Simulation summary

crystal; space group; system; theory; remark; result; observed
MnGaGe; P4/nmm; -; r2SCAN; -; "hyperbolic bandwidth 0.00 eV; chroma √(a*² + b*²) 2; lightness in CIE L*a*b* colour space 77; a* (redness/greenness) 0.00; CIELAB yellow-blue coordinate b* -2; lowest plasma energy Ep over electric-field directions 4.55 eV"; -
ScIr3B; Pm-3m; (210)-oriented surface; r2SCAN; -; electron work function 4.48 eV; -
GaSiTe3; P-31m; -; r2SCAN; -; high-frequency dielectric constant ε∞ (r2SCAN) 13.26; -
chalcopyrite ZnSnAs2; -; (102)-oriented surface; r²SCAN+rVV10; -; surface energy σ 0.83 J/m²; -
La5IrSe4; I4/m; -; r²SCAN, with independent particles; -; "optical constant k of the film at 365 nm 1.09; refractive index n of the film at 365 nm 2.76"; -
Li6TlSn3; P21/m; -; r2SCAN; -; V/N 19.8 Å³ per atom; -
MgHgZn2Se4; I-4; (103)-oriented surface; r2SCAN; -; surface energy σ 0.51 J/m²; -
Sc3Si5; P-62m; -; r2SCAN; -; ΔEf -0.63 eV atom⁻¹; Sc3Si5 (AlB2 type, P6/mmm): formation enthalpy = -569 kJ/mol (298 K)
Hf2(CN2)N2; P-3m1; -; r²SCAN+rVV10; -; incompressibility 183 GPa; -
NaNdFeWO6; P21; -; Meep, on r²SCAN+U with the gap of HSE06; -; "wire-grid extinction ratio (ER) at λ = 248 nm 12.5 dB; wire grid polarizer transmission (248 nm) 64 %"; -
Sr3SiO5; I4/mcm; -; HSE06; -; theoretical lowest direct bandgap 5.59 eV; -
orthorhombic YF3; Pnma; -; HSE06; -; theoretical lowest direct bandgap 10.26 eV; -
Co2CuGe2; Pmma; -; r2SCAN; -; "ratio of the second-largest to the largest principal plasma energy 0.64; solar absorptance of a flat surface 47 %; T_vis (daylight, 200 nm thick film) 0.00 %; plasmonic FOM (−Re ε/Im ε) at 555 nm 0.00; spectral reflectance at 555 nm 42 %; reflectance difference between polarizations at 555 nm 4 points"; -
defect chalcopyrite ZnIn2Se4; -; (110)-oriented surface; r2SCAN; may be polar; surface energy σ 0.55 J/m²; -
AlRhO3; P63/mmc; -; r2SCAN; -; net magnetic moment μ 0.00 μB per atom; -
AlGeTe3; P-31m; -; r²SCAN+rVV10; -; "phononic thermal conductivity κph parallel to the crystallographic a axis at 300 K from the BTE at the r2SCAN level 5.10 W/(m·K); component of the lattice thermal conductivity tensor along b at 300 K (DFT-r2SCAN, BTE) 5.10 W/(m·K); r2SCAN BTE mean free path Λ50 at 50% thermal conductivity accumulation at 300 K 44.4 nm; average LTC at 300 K excluding isotope scattering, from r2SCAN Boltzmann transport calculations 3.82 W/(m·K); 4ph scattering rate Γ_4ph normalised by the total rate for heat-carrying modes at 300 K (BTE with r2SCAN force constants) 5.2 %; maximum directional lattice thermal conductivity at 300 K from the Boltzmann transport equation with r2SCAN 5.10 W/(m·K)"; -